Calculations on the encounter complex for gas-phase conversion of ScHBr2 and SiH4 into ScH2Br and SiH3Br by ligand exchange (total electron spin 0) with ωB97X-D3(BJ) yield a scandium–bromine distance for the bond that the reaction cleaves of 2.45 angstrom, a MBO of the Sc–Br bond that breaks in the reaction of 1.00, a silicon–hydrogen distance for the bond that the reaction cleaves of 1.51 angstrom, a MBO of the Si–H bond that breaks in the reaction of 0.81, a r(Sc–H) for the bond made in the reaction of 2.28 angstrom and a scandium-hydrogen bond order from Mayer analysis for the bond that the reaction forms of 0.14.